Calculations on the reaction MoCl5 → MoCl4* + Cl* at a full inhibitor layer of aniline (bound by aniline + OH* → C6H6N* + H2O; 4.2 per nm²) on amorphous HfO2 surface with an OH density of 6.7 nm⁻² (cell footprint 1.19 nm²) with r²SCAN+rVV10 (remark: an unconfirmed saddle; one patch of a glass that a learned potential made) yield a q_Bader of the reacting Hf atom at the transition state of 2.66 e, a q_Bader of the reacting O atom at the transition state of -1.28 e, a q_Bader of the reacting Mo atom at the transition state of 1.90 e and a q_Bader of the reacting Cl atom at the transition state of -0.65 e.